With GGA-PBE, we obtain for BiZr3 (I-4) a bulk modulus of 95 GPa.
Calculations on zinc cyanamide (P3121) with r2SCAN+rVV10 yield a bulk modulus of 72 GPa.
Calculations on BeNbSi (P4/nmm) with r²SCAN yield a bulk modulus of 171 GPa.
With GGA-PBE, we obtain for PtTbGe (Pnma) a bulk modulus of 120 GPa.
Calculations on LiPd2ScTe2 (P-4m2) with r²SCAN yield a bulk modulus of 78 GPa.
With r²SCAN, we obtain for Hg4LaBa (P6/mmm) a bulk modulus of 42 GPa.
With GGA-PBE, we obtain for lithium cyanate (Cm) a bulk modulus of 24 GPa.
Calculations on Heusler SnPd2Sc (Fm-3m) with GGA-PBE yield a bulk modulus of 124 GPa.
With r²SCAN, we obtain for Ru2B3 (P63/mmc) a bulk modulus of 317 GPa.
With r²SCAN, we obtain for Al3SiO6F (R3m) a bulk modulus of 148 GPa.
With r²SCAN, we obtain for Cd4CsAs3 (P4/mmm) a bulk modulus of 30 GPa.
With r²SCAN, we obtain for SnAuLa (P-6m2) a bulk modulus of 58 GPa.
Calculations on niobium oxide diiodide (C2) with r2SCAN+rVV10 yield a bulk modulus of 30 GPa.
With GGA-PBE, we obtain for praseodymium disilicide (I41/amd) a bulk modulus of 80 GPa.
With r2SCAN+rVV10, we obtain for thallium metaborate (P21) a bulk modulus of 22 GPa.
Calculations on GdRuSiH (P4/nmm) with r²SCAN yield a bulk modulus of 99 GPa.
Calculations on MgSiO3 (I41/a) with r²SCAN yield a bulk modulus of 164 GPa. Experiment gives it a bulk modulus of 159.8 GPa (majorite, Brillouin spectroscopy).
With r²SCAN, we obtain for NiVSi (Pnma) a bulk modulus of 170 GPa.
With GGA-PBE, we obtain for AgMgEu2 (Amm2) a bulk modulus of 23 GPa.
Calculations on LiCrC2O6 (R-3) with r²SCAN yield a bulk modulus of 85 GPa.
Calculations on CdNi2B2 (Cmmm) with r²SCAN yield a bulk modulus of 168 GPa.
With r²SCAN, we obtain for CsCl-type LiAg (Pm-3m) a bulk modulus of 47 GPa.
Calculations on PrFe4Si2 (Cmmm) with GGA-PBE yield a bulk modulus of 103 GPa.
With r2SCAN+rVV10, we obtain for BiMg2O6P (Cmcm) a bulk modulus of 102 GPa.